At the r2SCAN level, Cd3ZnS4 [P-43m] shows a band gap pressure coefficient of 42.5 meV/GPa, a calculated ∂Eg/∂(ln V) of -2.74 eV, a calculated dE_g^dir/d ln V of -2.74 eV and an incompressibility K of 64.5 GPa.